Computed values

Compound, Symmetry, Case, Method, Result
HSiBO3, R3, -, r²SCAN, energy of formation -2.15 eV/atom
BaReO4Cl, I-4, -, r²SCAN, density 4.67 g/cm³; energy above competing phases 127 meV/atom; cohesive energy 5.44 eV/atom
lithium europium tantalum oxide (Li2EuTa2O7), I4/mmm, -, r²SCAN, largest atomic moment 6.70 μB; magnetisation 0.00 T; size of the spin polarisation at Fermi level 0.0 %; lead of parallel spins over the best other order -4 meV per magnetic atom
Cs2TaBr6, I4/mmm, -, r2SCAN+rVV10, largest atomic moment 0.60 μB; magnetisation 0.00 T; lead of parallel spins over the best other order -6 meV per magnetic atom
MgMn(BO3)2, R-3, -, r2SCAN+U, bulk modulus 161 GPa
calcite-type vanadium borate, -, element: V, PBEsol+U+V (U and V by linear response), band gap by PBEsol+U+V 3.46 eV
copper oxide (Cu7O8), Immm, -, r²SCAN, magnetisation 0.09 T; size of the spin polarisation at Fermi level 8 %
iron nickel arsenide (FeNiAs), P4/nmm, -, GGA-PBE, energy of formation -0.13 eV/atom